First-principles data

crystal, space group, system, theory, remark, result
rhombohedral dysprosium oxyfluoride, -, missing Dy atom (V_Dy), r²SCAN with HSE06 band edges, -, unpaired electrons outside 4f shells (charge -1) 0.00
GeS2, I-42d, Ho on Ge's site, r²SCAN with HSE06 band edges, -, unpaired electrons outside 4f shells (charge +3) 0.00; unpaired electrons outside 4f shells (charge 0) 1; unpaired electrons outside 4f shells (charge -1) 0.00
double perovskite Ba₂TmNbO₆, -, Mg-for-Tm substitution (Mg_Tm), r²SCAN with HSE06 band edges, further charges may be stable, unpaired electrons outside 4f shells (charge 0) 1
Cs₂Ni₃S₄, P6₃/mmc, Pm-for-Ni substitution (Pm_Ni), r²SCAN+rVV10 with HSE06 band edges, -, unpaired electrons outside 4f shells (charge -1) 2